compound, space group, case, method, remark, result
RuO2, P42/mnm, at 6 GPa, GGA-PBEsol, -, density of states within about 0.2 eV of the Fermi level 0.543 states/eV per atom
ZrWSn2Se4S4, C2/m, +0.75% biaxial strain in the (100) plane, r²SCAN, "doubtful: the average over energy may be far from the value at the Fermi level itself, and can even change the other way", density of states within about 0.4 eV of the Fermi level 0.388 states/eV per atom